Formula & Symmetry & Case & Theory & Density of electronic states g(E) within roughly 0.2 eV on either side of the Fermi level [states/eV per atom] & Degree of spin polarisation around EF [%] & max. atomic spin moment ms [μ_B] \\
\hline
Al4CoRh5 (110) & P4/mmm & 4.2 Å thick film & PBEsol & 0.819 & -30.80 & 2.033 \\